Computed values

With r2SCAN, we obtain for AgWO₃ (space group #221) an energy width ΔE of the transparent range above the lowest plasmon resonance of 0.66 eV, a width of the energy window where the principal components of Re ε differ in sign of 0.00 eV, a chroma of 70, a L* of 64, an a* (CIE 1976 L*a*b*) of 38 and a colour coordinate b* of 58.
Calculations on In2SnTa2O6 (space group C2/m) with r2SCAN+rVV10 yield an energy width ΔE of the transparent range above the lowest plasmon resonance of 0.58 eV, a width of the energy window where the principal components of Re ε differ in sign of 3.28 eV, a chroma of 5, a L* of 83, an a* (CIE 1976 L*a*b*) of -1 and a colour coordinate b* of 5.